Simulation summary

O interstitial near the SiO$_{2}$/Si$_{3}$N$_{4}$ interface, 2.4 Å inside a-Si$_{3}$N$_{4}$ from interface 1, Si coordination number 2 (q = 0) and 2 (q = -2); hybrid DFT (HSE06) (remark: one site in one model; shallow levels aren't counted); stable charge with the Fermi level at the VBM of amorphous Si3N4 0.00 e; stable charge with the Fermi level at the CBM of amorphous Si3N4 -2 e